Calculated properties

Within PBE0-D3(BJ)//ωB97X-D3(BJ), the reactant complex of the gas-phase abstraction Ir(Me-amd)(CO)2 + Cl → Ir(CH3NC(CH3)NCH2)(CO)2 + HCl (doublet; Me-amd: N,N'-dimethylacetamidinate) (remark: not checked against measurements) is found to have a H − H(separated reactants) at 298 K of -182.3 kJ/mol. the product complex of the gas-phase protolysis TaCp(CO)4 + HCl → TaCl(CO)4 + CpH (singlet state) was studied in PW6B95-D3(BJ)//ωB97X-D3(BJ) (remark: not checked against measurements), where its H − H(separated reactants) at 298 K equals 13.8 kJ/mol. an intermediate of the gas-phase ligand exchange InCl3 + BBr3 → InBrCl2 + BBr2Cl (singlet, with both the old and the new bonds) was studied in PW6B95-D3(BJ)//ωB97X-D3(BJ) (remark: not checked against measurements), where its H − H(separated reactants) at 298 K equals -34.4 kJ/mol. Within ωB97M-V//ωB97X-D3(BJ), the Hf(CH3O)3Cl···Al(CH3O)Cl2 product complex formed by gas-phase ligand exchange between Hf(CH3O)4 and AlCl3 (singlet state) (remark: not checked against measurements) is found to have a H − H(separated reactants) at 298 K of -257.6 kJ/mol. Within PW6B95-D3(BJ)//ωB97X-D3(BJ), the reactant complex of the gas-phase ligand exchange Ni(acac)2 + SiCl4 → Ni(acac)Cl + SiCl3OC(CH3)(CHC(CH3)(O)) (triplet; acac: acetylacetonate) (remark: not checked against measurements; a ground state's spin is unsure) is found to have a H − H(separated reactants) at 298 K of -24.9 kJ/mol. Within PW6B95-D3(BJ)//ωB97X-D3(BJ), the product complex of the gas-phase ligand exchange MoOF4 + Zn(C2H5)2 → MoO(C2H5)F3 + Zn(C2H5)F (singlet) (remark: not checked against measurements) is found to have a H − H(separated reactants) at 298 K of -114.9 kJ/mol. Within ωB97M-V//ωB97X-D3(BJ), the reactant complex of the gas-phase protolysis IrCl3 + (CH3)3CNH2 → Ir((CH3)3CNH)Cl2 + HCl (triplet) (remark: not checked against measurements; strong spin-orbit coupling is left out) is found to have a H − H(separated reactants) at 298 K of -199.7 kJ/mol. the reactant complex of the gas-phase insertion SiH(CH3)3 + SiHCl → CH3SiH(CH3)SiHClCH3 (singlet) was studied in ωB97M-V//ωB97X-D3(BJ) (remark: not checked against measurements), where its H − H(separated reactants) at 298 K equals -39.7 kJ/mol. the Ni(CH3)Cl···Ga(CH3)2Cl product complex formed by gas-phase ligand exchange between NiCl2 and Ga(CH3)3 (triplet spin state) was studied in PW6B95-D3(BJ)//ωB97X-D3(BJ) (remark: not checked against measurements), where its H − H(separated reactants) at 298 K equals -128.2 kJ/mol. Within ωB97M-V//ωB97X-D3(BJ), the reactant complex of the gas-phase addition WOF4 + HCOOH → W(HCOO)(OH)F4 (singlet) (remark: not checked against measurements) is found to have a H − H(separated reactants) at 298 K of -56.9 kJ/mol. the gas-phase adduct of Al(CH3)2Cl with CH3SH preceding protonolysis to Al(CH3S)(CH3)Cl and CH4 (singlet state) was studied in ωB97M-V//ωB97X-D3(BJ) (remark: not checked against measurements), where its H − H(separated reactants) at 298 K equals -68.3 kJ/mol. Within PBE0-D3(BJ)//ωB97X-D3(BJ), the product complex of the gas-phase ligand exchange Mo(CH2CHCH2)Cp(CO)2 + SiH2I2 → MoCpI(CO)2 + SiH2ICH2CHCH2 (singlet) (remark: not checked against measurements) is found to have a H − H(separated reactants) at 298 K of -22.1 kJ/mol. the reactant complex of the gas-phase insertion TaH3Cp2 + SiHCl → TaH2(SiH2Cl)Cp2 (singlet) was studied in r2SCAN-D4//ωB97X-D3(BJ) (remark: not checked against measurements), where its H − H(separated reactants) at 298 K equals -108.2 kJ/mol. the reactant complex of the gas-phase ligand exchange InF3 + SiH2Cl2 → InHF2 + SiHCl2F (singlet) was studied in PBE0-D3(BJ)//ωB97X-D3(BJ) (remark: not checked against measurements), where its H − H(separated reactants) at 298 K equals -56.9 kJ/mol. the reactant-side complex (gas-phase ligand exchange, ScBr3 + GeH4 → ScHBr2 + GeH3Br) (singlet state) was studied in ωB97M-V//ωB97X-D3(BJ) (remark: not checked against measurements), where its H − H(separated reactants) at 298 K equals -41.4 kJ/mol. a gas-phase ligand-exchange intermediate (reactants RhHCl2 + BH3, products RhH2Cl + BH2Cl) (triplet, with both the old and the new bonds, off the path) was studied in ωB97M-V//ωB97X-D3(BJ) (remark: not checked against measurements), where its H − H(separated reactants) at 298 K equals -123.8 kJ/mol. Within ωB97M-V//ωB97X-D3(BJ), the product complex of the gas-phase ligand exchange SnCl2 + AlH(CH3)2 → SnHCl + Al(CH3)2Cl (singlet) (remark: not checked against measurements) is found to have a H − H(separated reactants) at 298 K of -151.7 kJ/mol. Within PW6B95-D3(BJ)//ωB97X-D3(BJ), the reactant complex (RC) of Al(N(CH3)2)3 + CH3SH → Al(N(CH3)2)2(CH3S) + HN(CH3)2, a gas-phase protolysis (singlet state) (remark: not checked against measurements) is found to have a H − H(separated reactants) at 298 K of -45.6 kJ/mol. Within ωB97M-V//ωB97X-D3(BJ), the Ga(C2H5)2F···Zn(C2H5)F product complex formed by gas-phase ligand exchange between Ga(C2H5)F2 and Zn(C2H5)2 (singlet state) (remark: not checked against measurements) is found to have a H − H(separated reactants) at 298 K of -169.1 kJ/mol. Within PW6B95-D3(BJ)//ωB97X-D3(BJ), the gas-phase adduct of Si(OCH3)(OH)3 with H2O preceding protonolysis to Si(OH)4 and CH3OH (singlet state) (remark: not checked against measurements) is found to have a H − H(separated reactants) at 298 K of -28.3 kJ/mol. Within ωB97M-V//ωB97X-D3(BJ), the gas-phase adduct of Al(CH3O)(CH3)Cl with CH3OH preceding protonolysis to Al(CH3O)2Cl and CH4 (singlet state) (remark: not checked against measurements) is found to have a H − H(separated reactants) at 298 K of -96.9 kJ/mol. the product complex of the gas-phase ligand exchange SiH2(CH2CH3)(N(CH3)2) + Zn(C2H5)2 → SiH(CH2CH3)2(N(CH3)2) + ZnH(C2H5) (singlet state) was studied in r2SCAN-D4//ωB97X-D3(BJ) (remark: not checked against measurements), where its H − H(separated reactants) at 298 K equals -72.1 kJ/mol. Within ωB97M-V//ωB97X-D3(BJ), the entrance-channel complex for gas-phase formation of Ta(GeH2CH3)(CH3)2Cl2 from Ta(CH3)3Cl2 and GeH2 by insertion (singlet state) (remark: not checked against measurements) is found to have a H − H(separated reactants) at 298 K of -92.2 kJ/mol. Within ωB97M-V//ωB97X-D3(BJ), the product complex of the gas-phase oxygen transfer Rh(EtCp) + N2O → RhO(EtCp) + N2 (triplet) (remark: not checked against measurements) is found to have a H − H(separated reactants) at 298 K of -236.1 kJ/mol.